Calculations on Cd2AlBiO6 (R3) with DFT (r2SCAN) yield an average electron effective mass of 0.20 m₀.